Computed values

the reaction 1/2 [Al(N(CH3)2)3]2(g) + RuO4(g) + 11/2 H2(g) → RuAl(s) + 3 HN(CH3)2(g) + 4 H2O(g) was studied in RPBE//rev-vdW-DF2 (remark: this method missed its lab check, putting depositions too far uphill), where its reaction energy from total electronic energies equals -6.70 eV, its reaction free energy at 200 °C with each gas at 1 bar equals -6.61 eV, its reaction free energy at 300 °C with each gas at 1 bar equals -6.79 eV and its reaction free energy at 400 °C with each gas at 1 bar equals -6.94 eV.
the reaction 3 Ir(C2H4)2Cp(g) + 10 SiH2I2(g) → Ir3Si5(s) + 3 CpH(g) + 5 SiI4(g) + 6 C2H4(g) + 17/2 H2(g) was studied in optB88-vdW//rev-vdW-DF2 (remark: this method missed its lab check, putting depositions too far uphill), where its reaction energy from total electronic energies equals -5.64 eV, its reaction free energy at 200 °C with each gas at 1 bar equals -11.10 eV, its reaction free energy at 300 °C with each gas at 1 bar equals -12.15 eV and its reaction free energy at 400 °C with each gas at 1 bar equals -13.20 eV.
the reaction Ti(CH3CH(CH3)O)4(g) + 6 Al(CH3)2Cl(g) → Al3Ti(s) + 3 Al(CH3)Cl2(g) + 4 CH3CHCH2(g) + 4 CO(g) + 8 H2(g) + 5 CH3(g) was studied in RPBE//rev-vdW-DF2 (remark: this method missed its lab check, putting depositions too far uphill), where its reaction energy from total electronic energies equals 20.79 eV, its reaction free energy at 200 °C with each gas at 1 bar equals 7.72 eV, its reaction free energy at 300 °C with each gas at 1 bar equals 5.50 eV and its reaction free energy at 400 °C with each gas at 1 bar equals 3.28 eV.
the process that consumes MoI<sub>4</sub>(g) and 9 SiH<sub>2</sub>Cl<sub>2</sub>(g) to deposit MoSi<sub>2</sub>(s) and evolve SiI<sub>4</sub>(g), 6 SiHCl<sub>3</sub>(g) and 6 H<sub>2</sub>(g) was studied in optB88-vdW//rev-vdW-DF2 (remark: this method missed its lab check, putting depositions too far uphill), where its reaction energy from total electronic energies equals -3.01 eV, its reaction free energy at 200 °C with each gas at 1 bar equals -4.06 eV, its reaction free energy at 300 °C with each gas at 1 bar equals -4.23 eV and its reaction free energy at 400 °C with each gas at 1 bar equals -4.42 eV.
Within optB88-vdW//rev-vdW-DF2, the reaction IrCp(CO)2(g) + 25/4 O2(g) → Ir(s) + 5 CO2(g) + 2 CO(g) + 5/2 H2O(g) (remark: this method missed its lab check, putting depositions too far uphill) is found to have a reaction energy from total electronic energies of -25.31 eV, a reaction free energy at 200 °C with each gas at 1 bar of -26.57 eV, a reaction free energy at 300 °C with each gas at 1 bar of -26.85 eV and a reaction free energy at 400 °C with each gas at 1 bar of -27.14 eV.
Within r2SCAN+rVV10//rev-vdW-DF2, the reaction Ni(Me-amd)2(g) + 2 Al(CH3)3(g) → Ni(s) + 2 Al(Me-amd)(CH3)2(g) + 1/3 C2H2(g) + 4/3 CH4(g) (Me-amd: N,N'-dimethylacetamidinate) (remark: this method missed its lab check, putting depositions too far uphill) is found to have a reaction energy from total electronic energies of -3.91 eV, a reaction free energy at 200 °C with each gas at 1 bar of -4.08 eV, a reaction free energy at 300 °C with each gas at 1 bar of -4.13 eV and a reaction free energy at 400 °C with each gas at 1 bar of -4.17 eV.
the reaction 3 Mo(CO)6(g) + 1/3 Si3H8(g) → Mo3Si(s) + 18 CO(g) + 4/3 H2(g) was studied in optB88-vdW//rev-vdW-DF2 (remark: this method missed its lab check, putting depositions too far uphill), where its reaction energy from total electronic energies equals 13.93 eV, its reaction free energy at 200 °C with each gas at 1 bar equals 2.20 eV, its reaction free energy at 300 °C with each gas at 1 bar equals -0.03 eV and its reaction free energy at 400 °C with each gas at 1 bar equals -2.23 eV.
the reaction TiCpCl3(g) + 7/2 SiH3N(CH3)2(g) → TiSi2(s) + 7/2 CH3NCH2(g) + 3/2 SiCl2(g) + 5/2 C2H4(g) + 9/2 H2(g) was studied in rev-vdW-DF2 (remark: this method missed its lab check, putting depositions too far uphill), where its reaction energy from total electronic energies equals 7.56 eV, its reaction free energy at 200 °C with each gas at 1 bar equals 2.10 eV, its reaction free energy at 300 °C with each gas at 1 bar equals 1.08 eV and its reaction free energy at 400 °C with each gas at 1 bar equals 0.06 eV.
the reaction 11/4 IrSi(s) + Ir(CH2CHCH2)(CO)3(g) → 5/4 Ir3Si(s) + 3/2 SiO2(s) + 19/4 C(s) + 5/4 CH4(g) was studied in rev-vdW-DF2 (remark: this method missed its lab check, putting depositions too far uphill), where its reaction energy from total electronic energies equals -8.96 eV, its reaction free energy at 200 °C with each gas at 1 bar equals -8.15 eV, its reaction free energy at 300 °C with each gas at 1 bar equals -7.99 eV and its reaction free energy at 400 °C with each gas at 1 bar equals -7.82 eV.
Within RPBE//rev-vdW-DF2, the reaction 40/13 Al3Ta(s) + TaCp(CO)4(g) → 4/3 Al2O3(s) + 1.641 Al4C3(s) + 53/13 TaC(s) + 5/2 H2(g) (remark: this method missed its lab check, putting depositions too far uphill) is found to have a reaction energy from total electronic energies of -13.21 eV, a reaction free energy at 200 °C with each gas at 1 bar of -13.59 eV, a reaction free energy at 300 °C with each gas at 1 bar of -13.51 eV and a reaction free energy at 400 °C with each gas at 1 bar of -13.45 eV.
Within rev-vdW-DF2, the reaction 15 AlH3(N(CH3)3)(g) + 2 IrF6(g) → Ir2Al9(s) + 6 AlHF2(g) + 15 N(CH3)3(g) + 39/2 H2(g) (remark: this method missed its lab check, putting depositions too far uphill) is found to have a reaction energy from total electronic energies of -30.66 eV, a reaction free energy at 200 °C with each gas at 1 bar of -46.03 eV, a reaction free energy at 300 °C with each gas at 1 bar of -48.99 eV and a reaction free energy at 400 °C with each gas at 1 bar of -51.97 eV.
Within RPBE//rev-vdW-DF2, the reaction Ru(acac)3(g) + 9 Zn(C2H5)2(g) → Ru(s) + 9 Zn(g) + 45/2 C2H4(g) + 6 CO(g) + 21/2 H2(g) (acac: acetylacetonate) (remark: this method missed its lab check, putting depositions too far uphill) is found to have a reaction energy from total electronic energies of 23.54 eV, a reaction free energy at 200 °C with each gas at 1 bar of -4.31 eV, a reaction free energy at 300 °C with each gas at 1 bar of -9.36 eV and a reaction free energy at 400 °C with each gas at 1 bar of -14.38 eV.
Within rev-vdW-DF2, the reaction 15/16 Mo3Si(s) + SiH3Cl(g) → 9/16 Mo5Si3(s) + 1/4 SiCl4(g) + 3/2 H2(g) (remark: not checked against measurements) is found to have a reaction energy from total electronic energies of -0.74 eV, a reaction free energy at 200 °C with each gas at 1 bar of -1.08 eV, a reaction free energy at 300 °C with each gas at 1 bar of -1.14 eV and a reaction free energy at 400 °C with each gas at 1 bar of -1.20 eV.
the reaction MoCl4(g) + 4/3 NH3(g) → Mo(s) + 2/3 N2(g) + 4 HCl(g) was studied in rev-vdW-DF2 (remark: this method missed its lab check, putting depositions too far uphill), where its reaction energy from total electronic energies equals 1.59 eV, its reaction free energy at 200 °C with each gas at 1 bar equals -0.12 eV, its reaction free energy at 300 °C with each gas at 1 bar equals -0.39 eV and its reaction free energy at 400 °C with each gas at 1 bar equals -0.67 eV.
Within rev-vdW-DF2, the reaction 14/3 Rh(s) + B2H6(g) → 2/3 Rh7B3(s) + 3 H2(g) (remark: not checked against measurements) is found to have a reaction energy from total electronic energies of -1.69 eV, a reaction free energy at 200 °C with each gas at 1 bar of -3.19 eV, a reaction free energy at 300 °C with each gas at 1 bar of -3.42 eV and a reaction free energy at 400 °C with each gas at 1 bar of -3.66 eV.
Within RPBE//rev-vdW-DF2, the reaction RhCl(PF3)2(g) → Rh(s) + 2 PF3(g) + 1/2 Cl2(g) (remark: this method missed its lab check, putting depositions too far uphill) is found to have a reaction energy from total electronic energies of 0.99 eV, a reaction free energy at 200 °C with each gas at 1 bar of -0.13 eV, a reaction free energy at 300 °C with each gas at 1 bar of -0.34 eV and a reaction free energy at 400 °C with each gas at 1 bar of -0.54 eV.